r²SCAN+rVV10 shifted to the HSE06 gap gives AuSmBaTe₃ (Cmcm) a refractive index at 589 nm (along a) of 3.51, a refractive index at 589 nm (along b) of 3.45 and a refractive index at 589 nm (along c) of 3.58.
r2SCAN predicts that Al₃CuRh₂Zr₂Hf (Amm2) has a permittivity at 633 nm (ε1) of 1.0 and a permittivity at 633 nm (ε2) of 25.
r2SCAN gives La4PdAu3 (Pmm2) a width of hyperbolic range of 0.00 eV and a mean interband ε2 from 800 to 2500 nm of 33.
r²SCAN+U predicts that NiCu₂Rb₃F₉ (P3̄m1) has a site moments (Cu) of 0.75 μB and a site moments (Ni) of -1.72 μB.